- ferroelectric strontium bismuth tantalate, Ta-site Mo: r2SCAN nearest-neighbor Mo-O distance (charge state 0) 1.77 Å, Δr(Mo) from the lattice site, q = 0 0.02 Å, nearest-neighbor Mo-O distance (charge state -1) 1.78 Å, Δr(Mo) from the lattice site, q = -1 0.01 Å